With BLYP, we obtain for Ta₂Ru (#139) a volume of 17.4 Å³ per atom. With BEEF-vdW, we obtain for Sc₂HfCu (#123) a volume of 20.3 Å³ per atom.